Simulation summary

crystal  space group  system  experiment  theory  result
Ca<sub>6</sub>Sn<sub>2</sub>O  Fm-3m, No. 225  -  -  hybrid DFT (HSE06)  computed smallest direct band-gap energy E<sub>g</sub>,dir 0.79 eV
Ti(SO<sub>3</sub>)<sub>2</sub>  Pa-3, No. 205  non-spin-polarized  -  hybrid DFT (HSE06)  computed smallest direct band-gap energy E<sub>g</sub>,dir 3.30 eV; calculated density 2.79 g/cc
BiIn3S6  P21/m  -  -  hybrid DFT (HSE06)  computed smallest direct band-gap energy E<sub>g</sub>,dir 2.41 eV; computed band gap in the presence of spin-orbit coupling 1.96 eV
Ba3Si6O12N2  P-3  -  optical gap 5.25 eV (powder, Tauc plot with exponent 1/2, diffuse reflectance)  hybrid DFT (HSE06)  computed smallest direct band-gap energy E<sub>g</sub>,dir 6.58 eV; computed band gap in the presence of spin-orbit coupling 6.34 eV; calculated density 4.15 g/cc; signed distance to the hull of all other phases (positive above) -6 meV per atom
NaVSi<sub>2</sub>O<sub>6</sub>  C2/c, No. 15  -  -  r2SCAN+U  computed smallest direct band-gap energy E<sub>g</sub>,dir 1.77 eV
AuHf6Mo11O48  P1  -  -  hybrid DFT (HSE06)  computed smallest direct band-gap energy E<sub>g</sub>,dir 2.23 eV
Sr<sub>3</sub>PdAs<sub>2</sub>  Pnma, No. 62  -  -  hybrid DFT (HSE06)  computed smallest direct band-gap energy E<sub>g</sub>,dir 0.59 eV
CaBi<sub>2</sub>O<sub>4</sub>  C2/m, No. 12  -  -  hybrid DFT (HSE06)  computed smallest direct band-gap energy E<sub>g</sub>,dir 4.10 eV; computed band gap in the presence of spin-orbit coupling 3.80 eV; calculated density 6.71 g/cc; signed distance to the hull of all other phases (positive above) 30 meV per atom